ferroelectric orthorhombic HfO2, point defect C_O, charge -1, spin 1/2, on the O site with 4 Hf at a mean 2.18 Å, about C1 symmetry, nucleus: O with 3 Hf at 2.09 to 2.12 Å, 4.26 Å from the atom with the most spin
functional: DFT-HSE06
remark: the electron may be partly the host's own
p-projected spin magnetization within the atom's PAW sphere: 0.013 electrons

β-Si3N4, point defect Ta_i, charge +2, spin 3/2, about S6 symmetry, nucleus: N with 3 Si at 1.77 to 1.79 Å and 1 Ta at 2.37 Å, 2.37 Å from the atom with the most spin, mean of 6 alike
functional: DFT-HSE06
p-projected spin magnetization within the atom's PAW sphere: -0.009 electrons

corundum (Al2O3), V_O–C_O complex, charge -1, spin 1/2, about C1 symmetry, nucleus: O with 4 Al at 1.86 to 1.97 Å, 1.86 Å from the atom with the most spin
functional: DFT-HSE06
p-projected spin magnetization within the atom's PAW sphere: 0.015 electrons

alpha-quartz SiO2 (#154), point defect Cr_Si, charge -2, spin 2, about C2 symmetry, nucleus: O with 1 Si at 1.56 Å and 1 Cr at 1.98 Å, 1.98 Å from the atom with the most spin, mean of 2 alike
functional: DFT-HSE06
p-projected spin magnetization within the atom's PAW sphere: 0.017 electrons

InGaZnO4 (#10), O_i–Al_Ga complex, Ga and Zn ordered in rows, charge +1, spin 1/2, about Cs symmetry, nucleus: O with 1 O at 1.31 Å and 2 In at 2.27 Å, part of the defect, 1.31 Å from the atom with the most spin
functional: DFT-HSE06
p-projected spin magnetization within the atom's PAW sphere: 0.359 electrons

monoclinic Ga2O3, H_i–Fe_Ga complex, charge +1, spin 5/2, on the Ga site with 6 O at a mean 2.00 Å, about Cs symmetry, nucleus: O with 1 H at 1.05 Å, 2 Ga at 1.93 Å and 1 Fe at 2.16 Å, 2.16 Å from the atom with the most spin
functional: DFT-HSE06
p-projected spin magnetization within the atom's PAW sphere: 0.037 electrons

HfZrO4 (#7), point defect N_i, polar orthorhombic phase, Hf and Zr in alternate (001) planes, charge +2, spin 1/2, about C1 symmetry, nucleus: O with 1 N at 1.31 Å, 2 Hf at 2.17 to 2.29 Å and 1 Zr at 2.74 Å, 1.31 Å from the atom with the most spin
functional: DFT-HSE06
p-projected spin magnetization within the atom's PAW sphere: 0.150 electrons

wurtzite ZnO, point defect N_i, charge +1, spin 1, about Cs symmetry, nucleus: O with 4 Zn at 1.93 to 1.98 Å, 2.95 Å from the atom with the most spin, mean of 2 alike
functional: DFT-HSE06
p-projected spin magnetization within the atom's PAW sphere: 0.021 electrons